Pt₂BaNaAs₂ (P-3m1, trigonal) was studied in r2SCAN, where its energy of formation equals -0.78 eV per atom.

Mg₃PoSe₂ (Imm2, orthorhombic) was studied in HSE06, where its computed band gap equals 2.06 eV.